First-principles data

Within HSE06, Ti2VPtN (titanium vanadium platinum nitride) (Cmmm) is found to have a calculated E_g of 0.00 eV.
Within r2SCAN+rVV10, a (001) slab of intermetallic Pd2Al (Pnma) (15.6 Å slab) is found to have a calculated E_g of 0.00 eV.
Al2PAs (I-42d) was studied in HSE06, where its calculated E_g equals 2.17 eV.
A (101) slab of Cs2PoCl2Br4 (I4/mmm) (18.8 Å slab) was studied in HISS+SOC, where its calculated E_g equals 2.83 eV.
Within mBEEF, a sheet of TaSe3 (P21/m) (2 layers) is found to have a calculated E_g of 0.00 eV. Measurements on bulk TaSe3 (P21/m) find a band gap of 0 eV (a metal, no gap).
Within HSE06, CdCN2 (R-3m) is found to have a calculated E_g of 3.63 eV.
Within HSE06, a (100) slab of Cu2O (copper oxide) (Cmcm) (3.7 Å slab) is found to have a calculated E_g of 2.16 eV. When bulk Cu2O (Pn-3m) is measured, the band gap is 2.1 eV (298 K).
Pt3AuSb8 (platinum gold antimonide) (R-3) was studied in HISS, where its calculated E_g equals 0.00 eV.